{"formula": "amorphous InGaO_x (In/Ga = 1/5)", "case": "Ga atom (neighbours O at 1.79, 1.83, 1.85 and 1.90 Å; nearest metal Ga at 2.89 Å; 3.77 Å from the defect) at an O vacancy holding one H (charge 0; as H on metal; the missing O was bonded to 1 In and 2 Ga; nearest metals Ga at 1.7 Å, In at 1.9 Å, Ga at 2.3 Å, Ga at 3.3 Å and In at 3.4 Å)", "xc": "HSE06 on r²SCAN geometries", "remark": "a learned potential made the glass; this form is never the stable one in HSE06", "net s spin on the atom (in its PAW sphere) [electrons]": 0.004, "net p spin on the atom (in its PAW sphere) [electrons]": 0.004, "net d spin on the atom (in its PAW sphere) [electrons]": 0.001}